| compound | method | remark | result |
|---|---|---|---|
| orthorhombic PbZrO3(001) with a cubic PbS(100) overlayer | r²SCAN+rVV10 | - | work of separation (WoS) 1.27 J m-2; d_min (film–substrate) 2.62 Å; interface dipole Δ 0.287 eV |
| cubic BaSnO3(100) with a cubic LiH(100) overlayer | r²SCAN+rVV10 | - | work of separation (WoS) 1.75 J m-2; d_min (film–substrate) 1.95 Å; interface dipole Δ -0.583 eV |
| cubic ZnS(110) with a hexagonal Cr2AlC(0001) overlayer, fit 3 | r²SCAN+rVV10 | this method failed a lab check: work of separation | work of separation (WoS) 2.38 J m-2 |
| P-4m2 AlInAs2(100) [zincblende (110)] on R-3m BaGeF6(11-20) | r²SCAN+rVV10 | - | work of separation (WoS) 0.203 J m-2; d_min (film–substrate) 2.71 Å; interface dipole Δ 0.173 eV |
| cubic SrO(100) with a rhombohedral Bi4Se3(0001) overlayer | r²SCAN+rVV10 | this method failed a lab check: work of separation | work of separation (WoS) 0.379 J m-2 |
| cubic Ge(100) with an orthorhombic PbCl2(100) overlayer | r²SCAN+rVV10 | - | work of separation (WoS) 0.693 J m-2; d_min (film–substrate) 2.27 Å; interface dipole Δ 1.12 eV |
| orthorhombic PtSi(011) with a cubic Au(111) overlayer | r²SCAN+rVV10 | - | work of separation (WoS) 2.41 J m-2; d_min (film–substrate) 2.37 Å; work function difference (Au minus PtSi) 0.0880 eV |
| orthorhombic Sr2Ta2O7(010) with an orthorhombic SrGd2O4(001) overlayer | r²SCAN+rVV10 | - | work of separation (WoS) 0.851 J m-2; d_min (film–substrate) 2.33 Å; interface dipole Δ 0.572 eV |
| cubic HfO2(110) with a tetragonal CaHBr(001) overlayer | r²SCAN+rVV10 | - | work of separation (WoS) 0.332 J m-2; d_min (film–substrate) 3.08 Å; interface dipole Δ -0.315 eV |
| cubic BaF2(111) with a rhombohedral RbHoSe2(0001) overlayer | r²SCAN+rVV10 | - | work of separation (WoS) 0.266 J m-2; d_min (film–substrate) 2.95 Å; interface dipole Δ -0.982 eV |
| cubic CsPbF3(100) with a rhombohedral MgCN2(01-12) overlayer | r²SCAN+rVV10 | - | work of separation (WoS) 0.604 J m-2; d_min (film–substrate) 2.02 Å; interface dipole Δ 2.50 eV |
| monoclinic MoO2(010) with a monoclinic Pt3Si(11-1) overlayer | r²SCAN+rVV10 | - | work of separation (WoS) 1.98 J m-2; d_min (film–substrate) 1.66 Å; work function difference (Pt3Si minus MoO2) -0.775 eV |
| rhombohedral AgScO2(01-12) with a cubic Au(100) overlayer | r²SCAN+rVV10 | this method failed a lab check: work of separation | work of separation (WoS) 1.10 J m-2 |
| cubic GaAs(111)A with a rhombohedral Al2O3(0001) overlayer, fit 2 | r²SCAN+rVV10 | - | work of separation (WoS) 1.10 J m-2; d_min (film–substrate) 2.16 Å; interface dipole Δ -1.87 eV |
| rhombohedral CuInO2(01-12) with a cubic Cu2O(111) overlayer | r²SCAN+rVV10 | - | work of separation (WoS) 1.20 J m-2; d_min (film–substrate) 1.93 Å; interface dipole Δ 0.491 eV |
| cubic BN(100) with a cubic SrTiO3(100) overlayer | r²SCAN+rVV10 | - | work of separation (WoS) 3.03 J m-2; d_min (film–substrate) 1.37 Å; interface dipole Δ -0.666 eV |
| Fm-3m TiN(100) on Fm-3m RbI(100) | r²SCAN+rVV10 | this method failed a lab check: work of separation | work of separation (WoS) 0.328 J m-2 |
| monoclinic Nb2O5(100) with a trigonal BaMg2P2(0001) overlayer | r²SCAN+rVV10 | - | work of separation (WoS) 1.21 J m-2; d_min (film–substrate) 1.94 Å; interface dipole Δ -1.40 eV |
| hexagonal Zr(0001) with a cubic Cs(111) overlayer | r²SCAN+rVV10 | - | work of separation (WoS) 0.874 J m-2; d_min (film–substrate) 3.61 Å; work function difference (Cs minus Zr) -2.36 eV |
| P6/mmm VB2(10-11) on Pnma NiSi(001) | r²SCAN+rVV10 | - | work of separation (WoS) 2.90 J m-2; d_min (film–substrate) 2.04 Å; work function difference (VB2 minus NiSi) 0.109 eV |
| Fm-3m NdN(100) on Fm-3m KCl(100) | r²SCAN+rVV10 | - | work of separation (WoS) 0.311 J m-2; d_min (film–substrate) 3.07 Å; interface dipole Δ 0.625 eV |
| cubic K3OI(100) with a tetragonal TiAl(110) overlayer | r²SCAN+rVV10 | this method failed a lab check: work of separation | work of separation (WoS) 1.41 J m-2 |
| cubic BP(110) with a cubic YbIn(110) overlayer | r²SCAN+rVV10 | this method failed a lab check: work of separation | work of separation (WoS) 2.10 J m-2 |
| Fm-3m Au(100) on Pnma AlO2H(100) | r²SCAN+rVV10 | this method failed a lab check: work of separation | work of separation (WoS) 0.474 J m-2 |